## NbB2 [P6/mmm, no. 191], added Be atom, having taken the site of one B, which it pushed off
DFT-r2SCAN results
atomic magnetic moment of beryllium: 0 μB
relaxation volume ΔV_rel: 12.9 Å3
closest Be-B contact: 1.89 angstrom